Computed values

* manganese sulfide (MnS) (space group R-3m): PBEsol lattice constant a 3.579 Å, lattice constant c 8.652 Å, density 4.515 g/cm³, mean distance to the nearest neighbour 2.520 Å, shortest distance from Mn to its first shell of neighbours 2.520 Å, longest distance from Mn to its first shell of neighbours 2.520 Å; vs experiment: MnS (α, cubic, Fm-3m): density = 4 g/cm³ (298 K)